Simulation summary

CaF2 (space group Fm-3m), Rh on Ca's site by r²SCAN → nearest-neighbour distance dNN of Rh (neighbour: F), charge +3 2.01 Å, distance of the Rh atom from the lattice site, charge +3 0.00 Å, nearest-neighbour distance dNN of Rh (neighbour: F), charge +2 1.99 Å, distance of the Rh atom from the lattice site, charge +2 0.01 Å, nearest-neighbour distance dNN of Rh (neighbour: F), charge +1 2.03 Å, distance of the Rh atom from the lattice site, charge +1 0.00 Å